crystalline NbTiN2 on top of a-HfO2; r2SCAN meta-GGA (remark: a learned potential made the glass; this method failed its lab check); effective work function 3.774 eV
crystalline Zr3WN4 on amorphous ZrO2 with 2 O/nm² between them; r2SCAN meta-GGA (remark: a learned potential made the glass; this method failed its lab check); effective work function 3.766 eV
Ta3Mo on top of a-Al2O3; r2SCAN meta-GGA (remark: a learned potential made the glass; this method failed a lab check: effective work function on HfO₂); effective work function 3.837 eV
largely disordered HfLa on amorphous ZrO2 with 7 O/nm² between them; r2SCAN meta-GGA (remark: a learned potential made the glass; this method failed its lab check); effective work function 3.385 eV
crystalline Ta3AlN4 on amorphous Al2O3 with 7 O/nm² between them; r2SCAN meta-GGA (remark: a learned potential made the glass; this method failed its lab check); effective work function 4.687 eV
crystalline HfNbN2 on amorphous ZrO2 with 2 O/nm² between them; r2SCAN meta-GGA (remark: a learned potential made the glass; this method failed its lab check); effective work function 3.870 eV
largely disordered ScZn on top of a-HfSiO4, with 4.5 interfacial O atoms per nm²; r2SCAN meta-GGA (remark: a learned potential made the glass; this method failed its lab check); effective work function 3.807 eV
Al3Hf on top of a-SiO2; r2SCAN meta-GGA (remark: a learned potential made the glass); effective work function 3.973 eV; work function of the parted electrode 4.173 eV; unrelaxed work of separation 0.817 J/m²
crystalline Nb3YN4 on amorphous HfSiO4 with 2 O/nm² between them; r2SCAN meta-GGA (remark: a learned potential made the glass; this method failed its lab check); effective work function 4.497 eV
largely disordered Pb3Be on top of a-ZrO2, with 4.5 interfacial O atoms per nm²; r2SCAN meta-GGA (remark: a learned potential made the glass; this method failed its lab check); effective work function 4.542 eV
Nb3Si on top of a-Al2O3; r2SCAN meta-GGA (remark: a learned potential made the glass; this method failed a lab check: effective work function on HfO₂); effective work function 3.973 eV
crystalline Tc on amorphous Al2O3 with 4.5 O/nm² between them; r2SCAN meta-GGA (remark: a learned potential made the glass; this method failed its lab check); effective work function 4.913 eV